DFT results

compound & symmetry & method & remark & result & observed \\
\hline
LaMg$_2$P$_2$ (lanthanum magnesium phosphide) & #164 & DFT-PBEsol & - & electrical resistivity due to phonon scattering at 300 K along the least resistive direction 23.48 uOhm cm; resistivity anisotropy ρ$_{max}$/ρ$_{min}$ 20.12; electron-phonon resistivity at 77 K in the Ziman approximation 5.49 uOhm cm; phonon-limited TCR at 300 K 0.37 % per K; Drude relaxation time at 300 K 11.6 fs; Drude plasma frequency ω$_p$ from PBEsol 3.50 eV & - \\
silver mercuric iodide & #121 & DFT-r2SCAN & - & net magnetic moment μ 0.0 μB per atom & - \\
ZrCl$_2$F & #63 & r²SCAN+D4, from the optical spectrum & - & plasma frequency ω$_p$ of the free electrons 2.52 eV & - \\
Pt$_4$CdInSi (platinum cadmium indium silicide) & #123 & DFT-PBEsol & - & mass density 15.18 g/cm3; total DOS at the Fermi energy 0.25 per eV per atom & - \\
CsNaO (cesium sodium oxide) & #14 & DFT-r2SCAN & - & formation energy -1.2 eV/atom & - \\
lithium metaplumbate & #15 & DFT-r2SCAN & - & effective mass of electrons 0.38 m0 & - \\
SrMg$_2$Ge$_2$ (strontium magnesium germanide) & #139 & DFT-r2SCAN & - & net magnetic moment μ 0.0 μB per atom & - \\
Ag3AsO4 & P-43n & DFT-r2SCAN & - & formation energy -0.7 eV/atom & formation enthalpy = -634.29 kJ/mol (298.15 K) \\
CuAlSn$_2$P$_4$ (copper aluminum tin phosphide) & #82 & DFT-HSE06 & - & calculated energy band gap 1.5 eV & - \\
GaNH$_2$ & #156 & DFT-r2SCAN & - & V$_{zz}$(Ga) -5.63 10²¹ V/m²; Ga quadrupolar asymmetry parameter η$_Q$ 0.00; pure quadrupole resonance frequency of ⁶⁹Ga 11.65 MHz; nuclear quadrupole coupling constant (NQCC) of gallium-69 23.29 MHz & - \\
KIrCdH6 & R3m & vdW-DF3-opt2 & - & net magnetic moment μ 0.0 μB per atom & - \\
ThNi2P2 & P4/nmm & DFT-r2SCAN & - & atomic volume 15 Å³/atom & - \\
(NO$_2$)NO$_2$Cl$_2$F$_4$ & #1 & PBE+D3 & - & formation energy -0.5 eV/atom & - \\
Na$_5$(HPO$_4$)(PO$_4$) & #31 & DFT-r2SCAN & - & piezoelectric d coefficient for hydrostatic loading 19.4 pC/N; lowest eigenvalue of the piezoelectric strain tensor d$_{3jk}$ (field along polar axis 3) -27.0 pC/N; largest shear piezoelectric strain constant 63.5 pC/N; highest piezoelectric coupling k² for thickness-shear vibration 41.0 % & - \\
PdGeS & R3 & GLLB-SC & - & calculated minimum direct gap minus fundamental gap from GLLB-SC 0.43 eV & - \\
AgMoO$_2$(AsO$_4$) & #19 & r²SCAN with independent particles and HSE06's gap, at 589 nm & - & double refraction at 589 nm (if that is longer than the direct-gap wavelength) 0.226; refractive index n at 589 nm (below the direct band gap) 2.16 & - \\
LiAsF6 & Fm-3m & r²SCAN+rVV10 & - & atomic volume 13 Å³/atom & - \\
RaB$_2$S$_4$ & #15 & DFT-HSE06 & - & calculated energy band gap 3.7 eV & - \\
baria & #216 & DFT-r2SCAN & - & calculated energy band gap 2.7 eV & BaO (cubic, Fm-3m): band gap = 3.8 eV (300 K) \\
AsPSe$_3$ & #160 & r²SCAN+rVV10 with independent particles and HSE06's gap & - & independent-particle electronic dielectric constant 33.72; polarization-dependent absorption edge shift 0.02 eV; α at λ = 589 nm 66.04 per μm & - \\
ScZrP & Pnma & r²SCAN, for the best-conducting or the mean polarisation & above a zero of ε1 at 0.58 eV that is too damped to count & first plasmon energy E$_p$ (best-conducting or mean polarisation) 17.41 eV & - \\
W-Os-Be compound WOsBe & #46 & anisotropic Eliashberg theory in PBEsol & - & T$_c$ (aniso. Eliashberg) 2.1 K & - \\
tripotassium orthovanadate & #121 & DFT-r2SCAN & - & piezoelectric d coefficient for hydrostatic loading 0.0 pC/N; largest shear piezoelectric strain constant 60.5 pC/N; highest piezoelectric coupling k² for thickness-shear vibration 28.0 % & - \\
Lu2OsAu & Fm-3m & DFT-PBEsol & - & formation energy -0.5 eV/atom & - \\
tin oxalate & #15 & r²SCAN+rVV10 with independent particles and HSE06's gap & - & independent-particle electronic dielectric constant 3.45; V-number 25.2; polarization-dependent absorption edge shift 0.30 eV; α at λ = 589 nm 0.00 per μm & - \\
Zr-Ag-Al compound ZrAgAl & #216 & DFT-r2SCAN & - & mass density 6.01 g/cm3; formation energy with respect to competing phases 240 meV/atom; atomisation energy per atom 4.18 eV/atom & - \\
LiBaAs (lithium barium arsenide) & #187 & an independent-particle absorption spectrum (r²SCAN+rVV10, shifted to HSE06's gap) & - & independent-particle electronic dielectric constant 8.18; Δn(ω→0) in the IPA 0.349; zero-frequency IPA refractive index n(0) 2.86; polarization-dependent absorption edge shift 0.85 eV; calculated absorption onset relative to the band gap 0.02 eV & - \\
K-Rh-In compound KRh$_2$In$_4$ & #123 & DFT-PBE & - & formation energy -0.2 eV/atom & - \\
Nb$_5$B$_3$C & #63 & PBEsol, at 300 K with vibrations & - & mean atomic volume at T = 300 K from the PBEsol functional with lattice vibrations 12.18 Å³/atom & - \\
MgBe$_2$F$_6$ (magnesium beryllium fluoride) & #1 & DFT-r2SCAN & without LO-TO splitting & highest optical phonon frequency at Γ 916 cm^-1 & - \\
La3Ni4As4O2 & I4/mmm & DFT-r2SCAN & - & atomic volume 17 Å³/atom & - \\
chromous sulfide & #57 & DFT-HSE06 & - & net magnetic moment μ 0.0 μB per atom & - \\